Crystal, Symmetry, Method, Energy of formation [eV per atom]
SrY2BiSe6, No. 1, DFT-r2SCAN, -1.67
Mn4Co, No. 166, DFT-r2SCAN, -0.07
LaCr3As3, No. 1, r2SCAN+rVV10, -0.55
GaSi3N5, No. 6, DFT-r2SCAN, -1.09